ScRhTe (F-43m) (temperature: 600, carriers: electrons, doping: 19) was studied in DFT (r2SCAN), where its AMSET-calculated n-type mobility at 600 K along the axis with the second-highest mobility equals 48 cm²/(V s), its ratio of POP to total scattering rate for electrons in the pristine crystal at T = 600 K equals 94 %, its intrinsic electron–polar-phonon scattering rate at 600 K equals 56.0 per ps, its AMSET carrier mobility at an n-type doping level of 10¹⁹ cm⁻³ and T = 600 K equals 39 cm²/(V s), its electrical conductivity at an electron concentration of 10¹⁹ cm⁻³ and 600 K (AMSET) equals 63 S/cm and its maximum n-type power factor along the best axis at 600 K (AMSET) equals 69.2 μW/(cm K²).
The (001) facet of CaMg4Zn (Pmma) was studied in DFT (PBEsol), where its work function φ equals 3.12 eV.